Simulation summary

crystal, space group, case, theory, result
KTlH4N2, "Pm, no. 6", -, DFT-LDA, "lowest zone-centre optic mode frequency (negative when imaginary) -298.3 cm^-1; average high-frequency dielectric constant 5.309; n_avg (long-wavelength limit, mean over directions) 2.304"
InScSe3, P63/mmc, -, DFT (PBEsol), lowest zone-centre optic mode frequency (negative when imaginary) 28.02 cm^-1
BiGaO3, "P63/mmc, no. 194", -, DFT (PBE), direction-averaged hole mass mh (harmonic mean) 1.314 m_e; Hill shear modulus 44.29 GPa; Young's modulus E in the Hill approximation 120.3 GPa; C11 170.0 GPa; C12 109.7 GPa
YSc2N3, "C2/m, no. 12", +1% biaxial strain in the (001) plane, MACE-MPA-0+D3(BJ) (machine-learned potential), V/N 13 Å^3/atom